First-principles data

At the r²SCAN+rVV10 level, Ba4Gd4Th12As19 (R3m, rhombohedral) shows a crystal density of 7.97 g/cm³, an energy above the convex hull of competing phases of 57 meV/atom, an atomization energy per atom of 5.66 eV per atom and a total density of states (TDOS) at EF of 0.34 per eV per atom.
According to r2SCAN meta-GGA, CrIr3ZnGa (P4/nmm, tetragonal) has a crystal density of 15.47 g/cm³, an energy above the convex hull of competing phases of 15 meV/atom, an atomization energy per atom of 5.19 eV per atom and a total density of states (TDOS) at EF of 0.29 per eV per atom.
At the r²SCAN+rVV10 level, CsLuSe2 (P63/mmc, hexagonal) shows a crystal density of 6.33 g/cm³, an energy above the convex hull of competing phases of -75 meV/atom and an atomization energy per atom of 4.67 eV per atom.
According to DFT (PBE), Mn3Fe2B2 (Amm2) has a crystal density of 7.35 g/cm³, an energy above the convex hull of competing phases of 101 meV/atom, an atomization energy per atom of 5.08 eV per atom and a total density of states (TDOS) at EF of 0.74 per eV per atom.
At the r²SCAN+U level, CoVO3 (Pnma, orthorhombic) shows a crystal density of 5.08 g/cm³ and an energy above the convex hull of competing phases of 11 meV/atom.
According to r²SCAN+rVV10, CoRuP (Pnma, orthorhombic) has a crystal density of 8.46 g/cm³, an energy above the convex hull of competing phases of 155 meV/atom, an atomization energy per atom of 5.43 eV per atom and a total density of states (TDOS) at EF of 0.35 per eV per atom.
According to r²SCAN+rVV10, Mg2Cd2SeS3 (R-3m) has a crystal density of 4.79 g/cm³, an energy above the convex hull of competing phases of 53 meV/atom and an atomization energy per atom of 3.45 eV per atom.
At the r²SCAN+U level, potassium manganese chloride (Pnma, orthorhombic) shows a crystal density of 2.67 g/cm³ and an energy above the convex hull of competing phases of 5 meV/atom. Measurements on KMnCl3 (tetragonal perovskite) find a density of 2.67 g/cm³ (flotation in toluene).
According to DFT (PBE), ErCrB4 (Cmmm, orthorhombic) has a crystal density of 7.56 g/cm³, an energy above the convex hull of competing phases of 6 meV/atom and a total density of states (TDOS) at EF of 0.05 per eV per atom.
At the r2SCAN meta-GGA level, RbLiMnO2 (C2/m, monoclinic) shows a crystal density of 4.25 g/cm³, an energy above the convex hull of competing phases of 59 meV/atom and an atomization energy per atom of 3.98 eV per atom.
According to r2SCAN meta-GGA, zinc metaborate (I-4, tetragonal) has a crystal density of 4.32 g/cm³, an energy above the convex hull of competing phases of 38 meV/atom and an atomization energy per atom of 5.92 eV per atom. Measurements on ZnB2O4 (phase not stated) find a density of 4.2 g/cm³ (single crystal).
According to r²SCAN+U, Ba6Co5NbO17 (P-42m, tetragonal) has a crystal density of 6.27 g/cm³, an energy above the convex hull of competing phases of 52 meV/atom and a total density of states (TDOS) at EF of 0.04 per eV per atom.
At the DFT (PBE) level, Sc5Be3B12 (P-6m2) shows a crystal density of 3.39 g/cm³, an energy above the convex hull of competing phases of 30 meV/atom, an atomization energy per atom of 5.94 eV per atom and a total density of states (TDOS) at EF of 0.19 per eV per atom.
At the r2SCAN meta-GGA level, AcSbS (P4/nmm) shows a crystal density of 7.31 g/cm³, an energy above the convex hull of competing phases of -108 meV/atom, an atomization energy per atom of 4.86 eV per atom and a total density of states (TDOS) at EF of 0.09 per eV per atom.
According to r2SCAN meta-GGA, rock salt magnesium selenide (Fm-3m, cubic) has a crystal density of 4.18 g/cm³, an energy above the convex hull of competing phases of 11 meV/atom and an atomization energy per atom of 3.58 eV per atom. Measurements on it find a density of 4.2 g/cm³ (rock salt). Measurements on MgSe (phase not stated) find a cohesive energy of 662 kJ/mol (heats of formation).
At the DFT (PBE) level, GdLuO3 (Pnma) shows a crystal density of 8.98 g/cm³, an energy above the convex hull of competing phases of 62 meV/atom and an atomization energy per atom of 6.87 eV per atom.